| Formula | Symmetry | Case | Theory | Remark | Result |
|---|---|---|---|---|---|
| elpasolite Cs<sub>2</sub>NaTbCl<sub>6</sub> | - | - | r2SCAN+rVV10 and r2SCAN | - | electron Frohlich coupling 7.59; hole Frohlich coupling 10.1; mean longitudinal polar phonon 20 meV |
| AuInCr<sub>4</sub>S<sub>8</sub> | F-43m, No. 216 | - | DFT-r2SCAN | - | mean phonon frequency 237 cm-1; Debye temperature of the mean phonon frequency 454 K; widest phonon gap 6 cm-1; zero point energy 44.0 meV/atom; isochoric specific heat at 298 K 0.398 J/(g K) |
| BaY<sub>2</sub>S<sub>4</sub> | Pnma, No. 62 | mobile electrons | r2SCAN + SOC | - | Seebeck coefficient at 300 K (doping 1e+18 per cm³) -428 μV/K; Seebeck coefficient at 300 K (doping 1e+19 per cm³) -236 μV/K; Seebeck coefficient at 300 K (doping 1e+20 per cm³) -85 μV/K |
| Cu2GaBSe4 | I-4 | - | DFT-r2SCAN | signs depend on the cell's orientation | ions' part of the Pockels coefficient (r51) -0.05 pm/V; ions' part of the Pockels coefficient (r41) 0.58 pm/V; ions' part of the Pockels coefficient (r13) -0.24 pm/V; ions' part of the Pockels coefficient (r63) -0.15 pm/V |
| NiCo<sub>5</sub>S<sub>8</sub> | F-43m, No. 216 | - | DFT-r2SCAN | - | mean on site force constant (Ni) 142 N/m; mean on site force constant (Co) 210 N/m; mean on site force constant (S) 177 N/m |
| La<sub>3</sub>Au<sub>3</sub>Sb<sub>4</sub> | I-43d, No. 220 | - | r2SCAN+rVV10 | - | mean phonon frequency (La) 107 cm-1; mean phonon frequency (Au) 79 cm-1; mean phonon frequency (Sb) 115 cm-1 |
| HgZnTe<sub>2</sub> | Pmn2<sub>1</sub>, No. 31 | - | HSE06 + SOC | - | undoped carriers of each sign (600 K) 7e+15 per cm³; undoped carriers of each sign (900 K) 1.4e+17 per cm³ |
| CoMnWO<sub>6</sub> | P-31c, No. 163 | - | r2SCAN+U | - | rms displacement along one axis at 0 K (Co) 0.042 Å; rms displacement along one axis at 0 K (Mn) 0.036 Å; rms displacement along one axis at 0 K (W) 0.028 Å; rms displacement along one axis at 0 K (O) 0.052 Å |
| Ca<sub>3</sub>Mn<sub>2</sub>Si<sub>4</sub>O<sub>14</sub> | C2/c, No. 15 | - | r2SCAN+U and HSE06 | - | static dielectric constant 11.1 |
| Sr<sub>3</sub>Ca<sub>3</sub>TiS<sub>8</sub> | R-3m, No. 166 | absolute temperature 600 K | r2SCAN+rVV10 | - | frequency below which heat is carried (50%) 49 cm-1; frequency below which heat is carried (90%) 125 cm-1 |
| LaMg<sub>3</sub>Bi<sub>3</sub> | R-3, No. 148 | - | r2SCAN+rVV10 | without LO-TO splitting | highest zone-center phonon frequency 245 cm⁻¹ |
| Cu<sub>3</sub>TaSe<sub>2</sub>S<sub>2</sub> | Cmm2, No. 35 | - | DFT-r2SCAN | - | rms displacement at 298 K (Se, a) 0.092 Å; rms displacement at 298 K (Se, b) 0.107 Å; rms displacement at 298 K (Se, c) 0.101 Å; rms displacement at 298 K (S, a) 0.104 Å; rms displacement at 298 K (S, b) 0.094 Å; rms displacement at 298 K (S, c) 0.100 Å |